First-principles data

transition state for gas-phase addition of NH3 to MoO2I2 to form MoO(NH2)(OH)I2, S = 0 pathway by ωB97X-D3(BJ) => modulus of the imaginary frequency ω‡ 1139 cm-1, total Hirshfeld charge of the reactant 1 fragment -0.04 e
transition state of the gas-phase protolysis Pt(acac)2 + HI → Pt(acac)I + Hacac, singlet path; Hacac: acetylacetone (enol), acac: acetylacetonate by ωB97X-D3(BJ) => modulus of the imaginary frequency ω‡ 163 cm-1, total Hirshfeld charge of the reactant 1 fragment 0.36 e
transition state of the gas-phase reaction Hf(CH3)2Cp2 + B(OH)(OSiH3)2 → Hf(OB(OSiH3)2)(CH3)Cp2 + CH4, singlet path; second reactant: a molecular model of boron's hydroxyl; surface modeled: silica by ωB97X-D3(BJ) => modulus of the imaginary frequency ω‡ 650 cm-1, bond length d_Hf–H of the additional bond between the two reacting species 2.18 angstrom, Mayer bond order (MBO) of the additional Hf–H bond linking the reactants 0.14, total Hirshfeld charge of the reactant 1 fragment 0.11 e
transition state for gas-phase addition of HI to WOF4 to form W(OH)F4I, S = 0 pathway by ωB97X-D3(BJ) => modulus of the imaginary frequency ω‡ 1128 cm-1, total Hirshfeld charge of the reactant 1 fragment -0.14 e
transition state of the gas-phase reaction HN(CH3)2 + Si(OH)(OSiH3)3 → H2O + Si(OSiH3)3(N(CH3)2), singlet path, step 1 of 2; second reactant: a molecular model of a lone silanol; surface modeled: silica by ωB97X-D3(BJ) => modulus of the imaginary frequency ω‡ 162 cm-1, total Hirshfeld charge of the reactant 1 fragment 0.44 e
gas-phase TS for protolytic formation of MoClF5 from MoF6 and HCl with release of HF, S = 0 pathway by ωB97X-D3(BJ) => modulus of the imaginary frequency ω‡ 578 cm-1, total Hirshfeld charge of the reactant 1 fragment -0.03 e
transition state of the gas-phase ligand exchange Ir(acac)(CO)2 + SiH(CH3)3 → IrH(CO)2 + Si(CH3)3(OC(CH3)(CHC(CH3)(O))), singlet path, step 2 of 2; acac: acetylacetonate by ωB97X-D3(BJ) => modulus of the imaginary frequency ω‡ 117 cm-1, bond length d_Ir–Si of the additional bond between the two reacting species 2.61 angstrom, Mayer bond order (MBO) of the additional Ir–Si bond linking the reactants 0.53, total Hirshfeld charge of the reactant 1 fragment 0.03 e
the transition state of the gas-phase reaction SiCl(CH3)3 + Si(OOH)(OSiH3)3 → Si(CH3)3(OOSi(OSiH3)3) + HCl, singlet path; second reactant: a molecular model of a hydroperoxide; surface modeled: silica by ωB97X-D3(BJ) => modulus of the imaginary frequency ω‡ 145 cm-1, total Hirshfeld charge of the reactant 1 fragment -0.16 e
gas-phase TS for protolytic formation of GeH3OCHO from GeH4 and HCOOH with release of H2, S = 0 pathway by ωB97X-D3(BJ) => modulus of the imaginary frequency ω‡ 976 cm-1, bond length d_Ge–H of the additional bond between the two reacting species 2.28 angstrom, Mayer bond order (MBO) of the additional Ge–H bond linking the reactants 0.14, total Hirshfeld charge of the reactant 1 fragment 0.12 e
TS(GeCl4 + SiH2Cl2 → GeCl3SiHCl2 + HCl, gas-phase silylation), S = 0 pathway by ωB97X-D3(BJ) => modulus of the imaginary frequency ω‡ 1188 cm-1, bond length d_Ge–H of the additional bond between the two reacting species 1.76 angstrom, Mayer bond order (MBO) of the additional Ge–H bond linking the reactants 0.24, bond length d_Cl–Si of the additional bond between the two reacting species 3.43 angstrom, Mayer bond order (MBO) of the additional Cl–Si bond linking the reactants 0.13, total Hirshfeld charge of the reactant 1 fragment -0.15 e
transition state of the gas-phase reaction Al(CH3CH(CH3)O)(CH3)2 + SiH3NHSiH3 → Al(CH3CH(CH3)O)(N(SiH3)2)(CH3) + CH4, singlet path; second reactant: a molecular model of an imide bridge; surface modeled: silicon nitride by ωB97X-D3(BJ) => modulus of the imaginary frequency ω‡ 1482 cm-1, bond length d_Al–H of the additional bond between the two reacting species 1.77 angstrom, Mayer bond order (MBO) of the additional Al–H bond linking the reactants 0.19, total Hirshfeld charge of the reactant 1 fragment 0.03 e
TS(ZrCl4 + SiH4 → Zr(SiH3)Cl3 + HCl, gas-phase silylation), S = 0 pathway by ωB97X-D3(BJ) => modulus of the imaginary frequency ω‡ 393 cm-1, total Hirshfeld charge of the reactant 1 fragment 0.00 e